{"compound": "one N adatom on adsorbate-free anatase TiO2(101)", "method": "r2SCAN+rVV10", "remark": "this method missed its lab check on barriers; it may desorb before it hops", "hopping diffusion barrier E_hop along the next-easiest direction after the easiest [eV]": 2.641}
{"compound": "W adatom on Ag(110)", "method": "r2SCAN+rVV10", "remark": "this method missed its lab check on barriers; the adatom is metastable, as it's lower once it enters or rearranges the surface", "hopping diffusion barrier E_hop along the next-easiest direction after the easiest [eV]": 1.319, "energy barrier for the exchange mechanism with a surface atom [eV]": 0.116}